Simulation summary

hexagonal lanthanum(III) oxide, Y_{La}, charge +1, spin 1/2, about C1 symmetry, nucleus: La with 7 O at 2.32 to 2.80 Å, 2.8 Å from the atom with the most spin; PBEsol on HSE06 geometries (remark: the isotropic part lacks core polarization); isotropic part of the ¹³⁹La hyperfine tensor: -12.7 MHz; ¹³⁹La dipolar hyperfine term A_dip (A∥ = A_iso + 2A_dip): -0.59 MHz